Cd1 Li2 P2 Zn1 [R3m], +2% biaxial strain parallel to (0001) | HSE06@PBE | computed smallest direct gap: 1.639 eV